Simulation summary

[HISS] Magnéli phase Ti9O17, (010)-plane biaxial strain: -1%: calculated band gap = 0.00 eV
[GGA-PBEsol] Sc2Ir3Pb2 (R3m), on the lattice of Sc2Ir3Sn2: electronic DOS in a window of about ±0.2 eV centered on the Fermi energy = 0.345 states/eV per atom
[SCAN] Li2BaAsP (I4mm): electron band mass = 0.41 m0
[GGA-PBEsol] rhombohedral Be2Zn3Se2Te3 (R3m, No. 160): calculated band gap = 1.12 eV
[GGA-PBEsol] monoclinic Sc2In2P3F3 (C2, No. 5), +3% uniaxial deformation along [010], cell otherwise fixed: calculated band gap = 0.41 eV
[GGA-PBEsol] Fe5Pb (P4/mmm), spins ferromagnetic: cell volume per atom = 13.4 Å³/atom
[PET-OMat-S (machine-learned potential)] rhombohedral Mg3ZnSTe3 (R3m, No. 160): bulk elastic modulus = 39 GPa
[MACE-MPA-0 (machine-learned potential)] monoclinic Cd5HgO6 (C2/m, No. 12): cell volume per atom = 13.9 Å³/atom
[mBEEF] triclinic CuS2C2O6F6 (P-1, No. 2): maximum local spin moment = 0.764 μB
[HSE] CoAl2 (Fm-3m): lowest zone-centre optic mode frequency (negative when imaginary) = 272.2 cm^-1
[SevenNet-l3i5 (machine-learned potential)] KInCl3 (R-3): bulk elastic modulus = 15 GPa
[GGA-PBEsol] rhombohedral PbMoF6 (R-3, No. 148): enthalpy of formation = -2.39 eV/atom
[vdW-DF] monoclinic NaZnI3 (C2/m, No. 12) (remark: doubtful: it includes the strain energy of another functional's geometry): enthalpy of formation = -1.15 eV/atom
[GGA-PBEsol] cubic Mg6SnSiNF (F-43m, No. 216) (remark: without LO-TO splitting): maximum zone-center phonon frequency (no LO-TO splitting) = 528 cm^-1
[GGA-PBEsol] orthorhombic NbWAgCu (Pmm2, No. 25): enthalpy of formation = 0.39 eV/atom
[rVV10] tetragonal Mn3FeNi4 (P4/mmm, No. 123): bulk elastic modulus = 162 GPa